Simulation summary

ScWC2 in R-3m | DFT (r2SCAN) | shear modulus 196 GPa | Young's modulus 474 GPa
orthorhombic Si2C5 in Pna21 | DFT (r2SCAN) | shear modulus 15 GPa | Young's modulus 39 GPa
trigonal Mo4Ga3Se10S in P3 | r2SCAN+rVV10 | shear modulus 19 GPa | Young's modulus 49 GPa
tetragonal Ni2SmAs2 in I4/mmm | r2SCAN+rVV10 | shear modulus 60 GPa | Young's modulus 156 GPa
tetragonal K4O2Br2 in I4/mmm | r2SCAN+rVV10 | shear modulus 11 GPa | Young's modulus 29 GPa
rhombohedral SiTe in R3m | r2SCAN+rVV10 | shear modulus 39 GPa | Young's modulus 91 GPa
trigonal GaLaTeO6 in P312 | DFT (r2SCAN) | shear modulus 60 GPa | Young's modulus 158 GPa
cubic ScBa2SbO6 in Fm-3m | DFT (r2SCAN) | shear modulus 101 GPa | Young's modulus 248 GPa
cubic MgPo in Fm-3m | DFT (r2SCAN) | shear modulus 29 GPa | Young's modulus 70 GPa
monoclinic HBO2 in P21 | DFT (r2SCAN) | shear modulus 86 GPa | Young's modulus 190 GPa
rhombohedral MnNi2S3 in R3m | DFT (r2SCAN) | shear modulus 52 GPa | Young's modulus 133 GPa
monoclinic InCs6Sb3 in P21/m | r2SCAN+rVV10 | shear modulus 8 GPa | Young's modulus 20 GPa
K3Ni2SbO6 in C2/m | r2SCAN+U | shear modulus 63 GPa | Young's modulus 158 GPa
rhombohedral SnCaN2 in R-3m | DFT (r2SCAN) | shear modulus 103 GPa | Young's modulus 255 GPa
rhombohedral NbKO3 | DFT (r2SCAN) | shear modulus 44 GPa | Young's modulus 118 GPa
LiErSe2 in R-3m | DFT (r2SCAN) | shear modulus 29 GPa | Young's modulus 71 GPa
rutile MoO2 in P42/mnm | r2SCAN+U | shear modulus 100 GPa | Young's modulus 263 GPa
TiCrTc2 in Fm-3m | DFT (PBEsol) | shear modulus 120 GPa | Young's modulus 313 GPa
orthorhombic HfBa2Te2Se2 in Pbam | r2SCAN+rVV10 | shear modulus 23 GPa | Young's modulus 57 GPa
cubic Ru3HfC in Pm-3m | DFT (r2SCAN) | shear modulus 175 GPa | Young's modulus 436 GPa
Ba11InSb2As7 in Iba2 | r2SCAN+rVV10 | shear modulus 20 GPa | Young's modulus 49 GPa
cubic CeC in Fm-3m | DFT (r2SCAN) | shear modulus 42 GPa | Young's modulus 113 GPa
AgCd2InSb4 in Pc | DFT (r2SCAN) | shear modulus 21 GPa | Young's modulus 54 GPa
cubic Co4ZrLu in F-43m | DFT (r2SCAN) | shear modulus 54.9 GPa | Young's modulus 146 GPa
tetragonal Cu6AsSe in P4mm | r2SCAN+D4 | shear modulus 23 GPa | Young's modulus 60 GPa
orthorhombic Au3K2 in Immm | DFT (r2SCAN) | shear modulus 16 GPa | Young's modulus 43 GPa
tetragonal BiNd2O2 in I4/mmm | DFT (PBEsol) | shear modulus 34 GPa | Young's modulus 88 GPa
hexagonal TiLi2O2 in P63/mmc | DFT (r2SCAN) | shear modulus 111 GPa | Young's modulus 263 GPa
orthorhombic CdHg2K2S4 in Pbcn | r2SCAN+rVV10 | shear modulus 14 GPa | Young's modulus 37 GPa
orthorhombic Cu2Ca3O5 in Immm | r2SCAN+U | shear modulus 71 GPa | Young's modulus 180 GPa
NaInP in C2/m | DFT (r2SCAN) | shear modulus 17 GPa | Young's modulus 44 GPa
rhombohedral ScGe2SbTe6 in R3 | r2SCAN+rVV10 | shear modulus 16 GPa | Young's modulus 39 GPa